Within r²SCAN+U, RbNiCr2O8 (P-3) is found to have a hole mass (in the ab plane) of 2.4 m_e and a hole mass (along c) of 14 m_e. C16H12F5NO2 (P21) was studied in r²SCAN+rVV10, where its hole mass (along a) equals 4.8 m_e and its hole mass (along b) equals 21 m_e. Ca2FeAlO5 (Pnma) was studied in r²SCAN+U, where its hole mass (along a) equals 0.73 m_e and its hole mass (along c) equals 1.1 m_e. Within r²SCAN+rVV10, C4H12N2O13Si6 (C2/c) is found to have a hole mass (along b) of 6.7 m_e and a hole mass (at 6° from a) of 14 m_e.